NbO6Sb2 in Pbca was studied in SevenNet-l3i5 (machine-learned potential), where its lowest ω_opt(Γ) (< 0 if imaginary) equals -219.0 cm^-1.
sinoite (N2OSi2) (+3% biaxial strain in the (001) plane) was studied in MACE-MPA-0 (machine-learned potential), where its lowest ω_opt(Γ) (< 0 if imaginary) equals 183.1 cm^-1.
AsIn3P2 in Imm2 was studied in PET-OMat-S (machine-learned potential), where its lowest ω_opt(Γ) (< 0 if imaginary) equals 57.91 cm^-1.
Within DFT (r2SCAN), a two-dimensional crystal of GaSe (+4% biaxial strain in its plane) is found to have a lowest ω_opt(Γ) (< 0 if imaginary) of 55.76 cm^-1.